DFT results

The (001) surface of AgHg2AlS4 in I-42m (ending in half a plane of Hg over 2 S, from the bulk band edges) was studied in HSE06 hybrid DFT, where its electron affinity equals 4.61 eV.

The (010) surface of Ca2RhNbO6 in P21/c (ending in half a plane of O over half a plane of O, Ca, O, RhNb, O, Ca, 2 O, 2 O and Ca, from the bulk band edges) was studied in r2SCAN meta-GGA, where its electron affinity equals 4.82 eV.